Computed values

We ran r2SCAN+rVV10 on K3Sb (P63/mmc) and found that its crystallographic density Dx is 2.36 g/cm3, its formation energy with respect to competing phases is -67 meV atom⁻¹ and its cohesion energy is 1.94 eV atom⁻¹. Experiment gives it a density of 2.35 g/cm³ (Na3As type).

We ran r²SCAN on Li2TiWO6 (R3) and found that its crystallographic density Dx is 5.41 g/cm3, its formation energy with respect to competing phases is 21 meV atom⁻¹ and its cohesion energy is 5.96 eV atom⁻¹.

We ran r²SCAN on SrSc2O4 (Pnma) and found that its crystallographic density Dx is 4.60 g/cm3, its formation energy with respect to competing phases is -42 meV atom⁻¹ and its cohesion energy is 6.68 eV atom⁻¹. When it is measured, the density is 4.59 g/cm³.

When CsCl-type LiHg (Pm-3m) is calculated with r2SCAN+rVV10, the crystallographic density Dx is 9.88 g/cm3, the formation energy with respect to competing phases is -41 meV atom⁻¹, the cohesion energy is 1.56 eV atom⁻¹ and the density of states at the Fermi level is 0.28 per eV per atom.

We ran r2SCAN+rVV10 on CdNaSb (#62) and found that its crystallographic density Dx is 5.39 g/cm3 and its cohesion energy is 2.18 eV atom⁻¹.

We ran r²SCAN on Cu3Au-type Zn₃Mn and found that its crystallographic density Dx is 7.54 g/cm3, its formation energy with respect to competing phases is -24 meV atom⁻¹, its cohesion energy is 2.01 eV atom⁻¹ and its density of states at the Fermi level is 0.37 per eV per atom.

We ran GGA-PBEsol on Mo₃B (#63) and found that its crystallographic density Dx is 9.70 g/cm3 and its density of states at the Fermi level is 0.51 per eV per atom.

We ran r²SCAN on (H3O)LiSO4 (R3) and found that its crystallographic density Dx is 1.71 g/cm3 and its cohesion energy is 4.01 eV atom⁻¹.

We ran GGA-PBE on Sn₂TeS (#31) and found that its crystallographic density Dx is 5.52 g/cm3, its formation energy with respect to competing phases is 43 meV atom⁻¹ and its cohesion energy is 3.28 eV atom⁻¹.

When Na3SrNiGe (P4/nmm) is calculated with GGA-PBEsol, the crystallographic density Dx is 2.73 g/cm3 and the density of states at the Fermi level is 0.48 per eV per atom.

When CsSbI₄ (#63) is calculated with r²SCAN, the crystallographic density Dx is 4.18 g/cm3, the formation energy with respect to competing phases is 44 meV atom⁻¹ and the cohesion energy is 2.23 eV atom⁻¹.

We ran r2SCAN+rVV10 on TaPt (P4/mmm) and found that its crystallographic density Dx is 18.89 g/cm3, its formation energy with respect to competing phases is 195 meV atom⁻¹, its cohesion energy is 7.73 eV atom⁻¹ and its density of states at the Fermi level is 0.77 per eV per atom.

When Ru₂LaSi₂ (#139) is calculated with r²SCAN, the crystallographic density Dx is 7.38 g/cm3, the cohesion energy is 6.12 eV atom⁻¹ and the density of states at the Fermi level is 0.372 per eV per atom.

We ran r²SCAN on IrTh₂Ge₂ (#12) and found that its crystallographic density Dx is 11.34 g/cm3, its formation energy with respect to competing phases is 20 meV atom⁻¹, its cohesion energy is 6.28 eV atom⁻¹ and its density of states at the Fermi level is 0.51 per eV per atom.

We ran r2SCAN+rVV10 on AgLu₄C₂I (#187) and found that its crystallographic density Dx is 10.00 g/cm3, its formation energy with respect to competing phases is 23 meV atom⁻¹, its cohesion energy is 5.46 eV atom⁻¹ and its density of states at the Fermi level is 0.34 per eV per atom.

We ran r²SCAN on Mn₂As (dimanganese arsenide) (#129) and found that its crystallographic density Dx is 6.52 g/cm3, its cohesion energy is 3.47 eV atom⁻¹ and its density of states at the Fermi level is 0.42 per eV per atom.